| formula | space group | case | theory | yttrium displacement from the lattice site in the 0 charge state [Å] |
|---|---|---|---|---|
| Al7BN8 | Cm | Y on Al's site, an ordered alloy, on the 4b site with 4 N neighbours at a mean 1.90 Å | r2SCAN | 0.19 |